When Sn substituting for Bi (Sn_Bi) in Bi1 Sb5 Te9 (P3m1) (1 out of 4) is calculated with PET-OMAD-S+D3(BJ) (machine-learned potential), the substitution energy is -0.11 eV. We ran HSE on the (001) surface of Ti2Fe3Pt4 (C2/m) (15.3 Å film) (remark: doubtful: it includes the strain energy of another functional's geometry) and found that its surface energy is 1.99 J/m². We ran r²SCAN on the (10-10) surface of Hf3Pd2In3 (P-62m) (12.9 Å film) and found that its work function is 4.17 eV. We ran OFR2 on Mo1 Si2 Zr2 (P4/mbm) and found that its volume is 16.9 Å³ per atom. We ran HSE on Ba1 In4 Zn1 (Cmcm) (remark: doubtful: it includes the strain energy of another functional's geometry) and found that its formation energy is -0.31 eV per atom. We ran r²SCAN on Cd1 Pb1 Rb4 Sn1 Zn1 (Cm) and found that its bulk modulus is 14 GPa. When the triclinic cupric tungstate(100) surface (P-1) (thickness t = 13.9 Å) is calculated with GGA-PBEsol (remark: not the ground state), the density of states within about 0.2 eV of the Fermi level is 0.372 states/eV per atom, the spin polarisation near the Fermi level is -24.58 % and the largest spin moment on one atom is 0.511 μB. When the As1 Ta1 Te1(100) surface (Immm) (thickness t = 5.4 Å) is calculated with GGA-PBEsol, the surface energy is 1.17 J/m². We ran r²SCAN on Ag2HgO4 (I41/a) and found that its calculated widest gap near the Fermi level is 0.915 eV and its calculated gap between filled and empty levels is 0.915 eV. When Hf1 Nb1 Sn2 Ta1 Zr1 (C2) is calculated with r²SCAN, the bulk modulus is 137 GPa. We ran HSE on a neutral missing Pd atom (V_Pd) (site 6 of 7) in In5 Pd11 (P2/m) (32-site supercell, μ_In at the In-rich limit) (remark: doubtful: it includes the strain energy of another functional's geometry) and found that its formation energy is 0.46 eV. We ran GGA-PBEsol on the (101) surface of La3V2N6 (I4/mmm) (3.8 Å film) and found that its surface energy is 1.27 J/m².